DFT results

compound & case & functional & remark & average F–C ICOHP of added F bonded to 1 C [eV] & mean fluorine–carbon bond order (ICOBI) for added fluorine bound to 1 C \\
\hline
initially bare diamond(100), with symmetric dimers (2×1), after adsorbing 4.0 HF per nm² & lateral cell area of 1.01 nm² & r2SCAN+rVV10 & from a provisional projection; r2SCAN+rVV10's magnetism here may be an artefact & -11.95 & 0.87 \\